First-principles data

| Formula | Case | Method | Remark | Result |
|---|---|---|---|---|
| 1H-WSe2 monolayer (free-standing) with two nearest-possible Se vacancies on opposite faces, plus one O atom | at the penetration transition state | r²SCAN+rVV10 | bonds of the sheet break open | distance to the membrane center plane 0.00 Å; AIM atomic charge q(O) -1.19 e; m_O within the PAW augmentation sphere 0.08 μ_B; distance from the guest O to the nearest W atom in the sheet 2.00 Å; maximum displacement of the membrane atoms 0.38 Å; membrane deformation energy 1.95 eV |
| Hf adatom on free-standing 1L 1H-WSe2 with a WSe6 nanopore (one W and all six Se bonded to it absent) | transition state for permeation through the layer | r²SCAN+rVV10 | - | atom-to-midplane distance of the sheet 0.22 Å; Bader partial charge of hafnium 1.35 e; Hirshfeld atomic spin moment, Hf 0.20 μ_B; net spin magnetization 2 μ_B; r_min(Hf–W) 3.07 Å; deformation energy, E_def, of the 2D sheet 0.90 eV |